Within GGA-PBE, SiO2 (silicon dioxide) in C2, #5 (+2% isotropic strain within the (001) plane) (remark: doubtful) is found to have an energy relative to the unstrained cell of 4.913 meV/atom. Within MACE-MPA-0 (machine-learned potential), VTiNb2O8 in Pmmm, #47 (+3% isotropic strain within the (001) plane) is found to have an energy relative to the unstrained cell of 24.20 meV/atom and a mean in-plane stress, positive in tension of 10.55 GPa. W4S3Se4Te in Cm (-1.6% uniaxial strain along [010]) was studied in PET-OMAD-S+D3(BJ) (machine-learned potential), where its energy relative to the unstrained cell equals 3.260 meV/atom and its uniaxial stress, positive in tension equals -3.467 GPa. alpha-TiNBr in Pmmn (+1.5% biaxial strain in the (001) plane) was studied in PBE+D3(BJ), where its energy relative to the unstrained cell equals 5.549 meV/atom and its mean in-plane stress, positive in tension equals 3.290 GPa. A sheet of ZrSnSe4 (+1.5% biaxial strain in its plane) was studied in PET-MAD-S 1.6 (machine-learned potential), where its energy relative to the unstrained cell equals 4.450 meV/atom and its mean in-plane stress, positive in tension equals 1.087 N/m. Within PET-OMat-S (machine-learned potential), ZrHfAs3Se in P4mm, #99 (+3% isotropic strain within the (110) plane) is found to have an energy relative to the unstrained cell of 24.12 meV/atom and a mean in-plane stress, positive in tension of 6.071 GPa. Within MACE-MPA-0 (machine-learned potential), Cr5TaN6 in P-6m2, #187 (-1.5% isotropic strain within the (0001) plane) is found to have an energy relative to the unstrained cell of 5.415 meV/atom and a mean in-plane stress, positive in tension of -6.721 GPa. ScInZn3O6 in R3m, #160 (+3% uniaxial strain parallel to [11-20]) was studied in r²SCAN, where its energy relative to the unstrained cell equals 4.465 meV/atom and its uniaxial stress, positive in tension equals 3.849 GPa. Within SevenNet-0 (machine-learned potential), Bi2Cu2AgNi3 in Pmm2, #25 (-2.4% [010] uniaxial strain, lateral dimensions fixed) is found to have an energy relative to the unstrained cell of 3.132 meV/atom and a uniaxial stress, positive in tension of -2.578 GPa. Within GGA-PBEsol, VNb2TaO10 in Pm, #6 (-1.5% isotropic strain within the (001) plane) is found to have an energy relative to the unstrained cell of 5.245 meV/atom and a mean in-plane stress, positive in tension of -4.102 GPa. Within PET-MAD-S 1.6 (machine-learned potential), wurtzite zinc(II) oxide (+3% isotropic strain within the (0001) plane) is found to have an energy relative to the unstrained cell of 14.43 meV/atom and a mean in-plane stress, positive in tension of 6.253 GPa. Within PBE+D3, demicheleite-(Br) (bismuth sulfide bromide) in Pnma, #62 (-3% isotropic strain within the (100) plane) is found to have an energy relative to the unstrained cell of 11.22 meV/atom and a mean in-plane stress, positive in tension of -2.286 GPa.